Calculated properties

Within r²SCAN+rVV10, substitutionally doped 2H-WS$_2$ (P63/mmc, F on S, site fraction 6.25%, N_F = 2.3×10²¹ cm⁻³) (bulk layered crystal, periodic array of neutral dopants, at the undoped r2SCAN+rVV10 lattice, a competing form, site symmetry 3m) (remark: not checked against measurements) is found to have an energy relative to the preferred form with site symmetry m of 0.21 eV, a mean nearest-neighbour distance of fluorine of 2.299 Å, a F displacement from the substitutional site of 0.18 Å and a magnetic moment per impurity atom of 1 Bohr magnetons.